{"compound": "CoFe4Ir7", "space_group": "No. 65", "method": "PBEsol", "remark": "not the ground state", "formation energy referenced to the Cmmm phases of Fe5Ir7 and Co5Ir7 [meV per atom]": -0.119, "Poisson's ratio (Hill)": 0.210, "polycrystalline longitudinal sound velocity [km s⁻¹]": 5.162, "shear sound speed (polycrystalline) [km s⁻¹]": 3.128, "Debye temperature from elastic constants [K]": 441.2}